clean silicon (100) surface with buckled dimers in a p(2×2) arrangement, etch step Br2(g) → 2 Br (each on 1 Si) (Br2 breaking its Br-Br bond), supercell cross-section 1.18 nm² / HSE06-D3(BJ)//r²SCAN+rVV10 (remark: its k-points omit Γ, so the gap may be too wide) / theoretical gap of the thin slab with its surface states (before the step): 0.80 eV / highest occupied level of the slab (before the step, relative to vacuum): -5.50 eV / lowest unoccupied level of the slab (before the step, relative to vacuum): -4.70 eV / theoretical gap of the thin slab with its surface states (with the products adsorbed): 0.96 eV
single-silanol-terminated (101) surface of α-cristobalite SiO<sub>2</sub> with a hydroxyl density of 4.9 nm⁻², etch step (*O)2SiF2 + H2(g) → (*O)SiHF2 + *OH (H2 breaking the Si-O back bond; once the site has reacted with 1 HF), supercell cross-section 1.63 nm² / r²SCAN+rVV10 / theoretical gap of the thin slab with its surface states (before the step): 6.62 eV / theoretical gap of the thin slab with its surface states (at the transition state): 6.58 eV / theoretical gap of the thin slab with its surface states (with the products adsorbed): 6.62 eV
β-Si<sub>3</sub>N<sub>4</sub>(0001) surface with 6.0 OH groups and 6.0 NH groups per nm², etch step (*N)2(*NH)Si(OH) + HF(g) → (*N)2(*NH)SiF + H2O(g) (HF replacing OH, with a neighbouring group of the surface as the proton's relay), supercell cross-section 1.50 nm² / HSE06-D3(BJ)//r²SCAN+rVV10 (remark: one edge is a state of the slab's back; the surface is metastable, as it has a lower form) / theoretical gap of the thin slab with its surface states (before the step): 5.02 eV / highest occupied level of the slab (before the step, relative to vacuum): -7.26 eV / lowest unoccupied level of the slab (before the step, relative to vacuum): -2.24 eV / theoretical gap of the thin slab with its surface states (after the step, with any gaseous product gone): 4.99 eV / highest occupied level of the slab (after the step, with any gaseous product gone, relative to vacuum): -7.22 eV / lowest unoccupied level of the slab (after the step, with any gaseous product gone, relative to vacuum): -2.23 eV
Cl-covered Si<sub>0.5</sub>Ge<sub>0.5</sub>(100) surface (2×1, 1 Cl on each dimer atom), etch step (*Ge)2(*GeCl)SiCl + HCl(g) → (*Ge)(*GeCl)SiCl2 + *GeH (HCl breaking the Si-Ge back bond), Si center, neighbors before reaction Cl (2.04 Å), Ge (2.38 Å), Ge (2.39 Å) and Ge (2.46 Å), scission of the 2.38 Å bond, 1.22 nm² cell / HSE06-D3(BJ)//r²SCAN+rVV10 (remark: its k-points omit Γ, so the gap may be too wide; one random arrangement of the alloy) / theoretical gap of the thin slab with its surface states (before the step): 1.89 eV / highest occupied level of the slab (before the step, relative to vacuum): -6.60 eV / lowest unoccupied level of the slab (before the step, relative to vacuum): -4.71 eV / theoretical gap of the thin slab with its surface states (at the transition state): 1.92 eV / theoretical gap of the thin slab with its surface states (with the products adsorbed): 1.98 eV